Computed values

* bare (10-10) facet of hexagonal wurtzite ZnO, adsorbed product of the step TiCl3* → TiCl2* + Cl* (earlier: TiCl4 dissociates at its bond to Cl), adsorbate coverage of 0.75 per nm²: r²SCAN on r²SCAN+rVV10 geometries (remark: the product may have lower forms) change in vacuum level on adsorption (after minus before) 0.43 eV
* monoclinic HfO2 [P21/c], complex of Ba on the Hf site and Ta on the Hf site (Ba_Hf–Ta_Hf), charge -1, atom: Ba with 7 O at 2.36 to 2.59 Å, part of the defect: r²SCAN ΔSCF (remark: such values missed their lab check, which had only other elements) Ba 3d binding energy minus that of barium substituting for hafnium in charge state -2 0.27 eV, initial-state term of ΔEB(Ba 3d) (reference: Ba on the Hf site, defect charge -2) 0.27 eV, final-state component of the Ba 3d CLS (vs. Ba_Hf with q = -2) 0.00 eV
* a shorted capacitor of tetragonal (P4mm) KNbO3 (001) between Ir-ended IrAl(001) electrodes, 16 cation planes thick, ending in NbO2 below and KO above, CsCl-type IrAl strained to fit the film, abrupt single-domain model, polarized toward the top interface: r²SCAN+rVV10 (remark: not checked against measurements) mean bulk cation–anion polar displacement along the out-of-plane direction 0.14 Å
* Si-O bond breaking in SiH(CH3)2-OSiH3 by acid hydrolysis with aqueous H3O⁺, as a cluster model of a silylated oxide or low-k film, plus 3 explicit H2O, etchant conc. 1 M, proceeding associatively: ωB97M-V/SMD//B3LYP-D4 (remark: this method missed its lab check; probably too high, as the hydronium must stay beside the bond) relative electronic energy of the pre-reactive complex (separated reactants set to zero) -25.3 kJ mol⁻¹, electronic energy of TS1 (Si–O bond formation and 2 H transfers) relative to the separated reactants 21.5 kJ mol⁻¹, adduct-intermediate electronic energy measured from the reactants at infinite separation 14.8 kJ mol⁻¹, Eel(TS2, Si–O cleavage) − Eel(separated reactants) 17.3 kJ mol⁻¹, electronic energy of the product complex relative to the isolated reactants -14.0 kJ mol⁻¹
* Ca interstitial defect in hydrogenated amorphous silicon nitride with excess Si (SiN:H, 13 at.% H), defect charge +2, energetically preferred site of each cell, arithmetic mean over cells: DFT-r2SCAN (remark: the glass is a bond-switching model) spin moment of the whole cell (N↑ − N↓) 0.0 μ_B
* amorphous Ga-Zn mixed oxide with a molar Ga-to-Zn ratio of 1:2, 48 Zn atoms, quenched, defect-free, sample ID 3: DFT-r2SCAN (remark: such values missed their lab check; a learned potential made the glass) all-site mean magnitude of C_Q (eQV_zz/h) for ⁶⁷Zn 21.6 MHz, magnitude of the ⁶⁷Zn quadrupole coupling constant C_Q averaged over the 38 atoms with 4 O nearest neighbors 22.2 MHz, magnitude of the ⁶⁷Zn quadrupole coupling constant C_Q averaged over the 10 atoms with 5 O nearest neighbors 19.4 MHz
* Si(OSiH3)2(OH)-OH + 2 HF reaction (aqueous, Si-O cleavage, SiO2 cluster model), 3 extra explicit H2O, [preassociated etchant] = 1 M, associative mechanism: LC-ωPBE-D3(BJ)/SMD//B3LYP-D4 (remark: this method missed its lab check) Gibbs free energy of association of the separated reactants into the reactant complex at 25 °C 27.8 kJ mol⁻¹, G_rel of the Si–F bond-forming, H-transfer transition state TS1 (25 °C, zero at separated reactants) 66.1 kJ mol⁻¹, free energy of intermediate 1 (adduct) at 25 °C with respect to the separated reactants 48.7 kJ mol⁻¹, Gibbs free energy of the second intermediate (adduct) relative to the separated reactants at 25 °C 33.6 kJ mol⁻¹, Gibbs energy ΔG of the Si–O bond-breaking transition state TS3 at 25 °C referenced to infinitely separated reactants 43.0 kJ mol⁻¹, G(product complex) − G(separated reactants) at 25 °C 9.9 kJ mol⁻¹
* amorphous oxide with a metal composition of In:Ga:Zn = 2:1:3, O atom (bonded to 1 In, 1 Ga and 1 Zn at 1.85 to 2.14 Å), quenched, defect-free, sample ID 7: DFT-r2SCAN (remark: such values missed their lab check; a learned potential made the glass) ¹⁷O C_Q 4.24 MHz, quadrupole asymmetry parameter η 0.29
* decomposition of surface-bound CH3CH(CH3)OH to surface-bound CH3CH(CH3)O and H on Ru(0001) with 2.9 coadsorbed PF3 per nm², 1.02 nm² surface supercell: optB88-vdW//rev-vdW-DF2 (remark: the same calculation in rev-vdW-DF2 missed its lab check on clean surfaces' barriers; any barrier to entering the layer is left out) ETS − E(gas-phase reactant) -0.38 eV
* bare Ir(111) surface, ordered monolayer of the amine C6H7N (R-NH2 → RNH2*, R = phenyl): BEEF-vdW on rev-vdW-DF2 geometries (remark: not checked against measurements; a thicker slab probably binds a little more strongly; a small difference, which magnifies errors; at one density or more, not every molecule is bonded to the surface) differential reaction energy per molecule from 3.93 to 4.49 molecules/nm² (negative = favorable) -0.9 eV, differential reaction energy per molecule from 4.49 to 5.24 molecules/nm² (negative = favorable) -0.6 eV
* 4H-SiC, Hg on the Si site (Hg_Si), 4H polytype, charge 0, spin 1, on the hexagonal site of Si, about Cs symmetry, nucleus: C with 3 Si at 1.84 to 1.86 Å and 1 Hg at 2.19 Å, 3.54 Å from the atom with the most spin, mean of 2 alike: DFT-HSE06 smallest-magnitude principal component of the carbon-13 HFC tensor 0.33 MHz, intermediate-magnitude principal value of the ¹³C hyperfine tensor -2.79 MHz, principal ¹³C hyperfine coupling constant of largest magnitude 50.0 MHz, core polarisation term of the ¹³C isotropic HFCC -21.6 MHz
* parallel bilayer of CdI2-type ZnBr2 on ZrS2 in AbC CaB stacking, bottom-up stacking notation, uppercase anions, strained into a commensurate 1×1 cell: optB86b-vdW (remark: not checked against measurements; sensitive to the choice of valence shells) stacking energy relative to AbC AbC 64.04 meV per unit cell, spacing of the atomic planes bounding the van der Waals gap 3.631 Å
* HfSiO4 (amorphous), reaction Hf-O + HBr → Hf-Br + H-O of one molecule with one Hf-O bond, one bond selected for low E_product, r = 1.95 Å, θ(Hf–O–Hf) = 107°, nearest neighbors of attacked Hf: 6 O, of leaving O: 2 Hf: r²SCAN+rVV10 (remark: a learned potential made the glass; other bonds change too; the molecule splits at another bond first; the attacked bond doesn't fully break) change in zero-point energy on reaction (from the free molecule and the empty glass) 0.14 eV
* gaseous Mo(tBu)F5, name: (tert-butyl)pentafluoromolybdenum: G0W0@ωB97X-D3(BJ)//ωB97X-D3(BJ) (remark: not checked against measurements) ionisation energy of occupied level 7, counted from the highest, degenerate levels grouped 14.4 eV, ionisation energy of occupied level 8, counted from the highest, degenerate levels grouped 14.5 eV, ionisation energy of occupied level 9, counted from the highest, degenerate levels grouped 14.9 eV, ionisation energy of occupied level 10, counted from the highest, degenerate levels grouped 15.6 eV, ionisation energy of occupied level 11, counted from the highest, degenerate levels grouped 15.9 eV, ionisation energy of occupied level 12, counted from the highest, degenerate levels grouped 16.8 eV
* AlSb (F-43m) with Te on 3.12% of the Sb sites (5.4×10²⁰ cm⁻³), periodic array of neutral dopants, at the undoped r2SCAN+rVV10 lattice, no spin-orbit coupling: LAK on r²SCAN geometries (remark: the same calculation in HSE06 missed its lab check; the sampled k-points may miss some valleys) conductivity effective mass of the undoped host with an equal electron concentration in jellium 0.416 m₀, bare free-carrier plasmon energy of the impurity-free host with the same number of added electrons in jellium 1.33 eV
* single arsenic vacancy near the interface of fully strained Al0.25Ga0.75As on (001)-oriented GaAs, z = 2.1 Å into Al0.25Ga0.75As, with z = 0 at interface 1, site surrounded by 1 Al and 3 Ga nearest neighbours: DFT-HSE06 (remark: one site in one model; a metastable level; this method missed its lab check) vertical charge transition level above the GaAs VBM (charge +3 → +2) 0.41 eV, structural relaxation energy after vertical charging, q = +3 to q = +2 0.38 eV, ΔQ (+3/+2) 4.5 amu^½ Å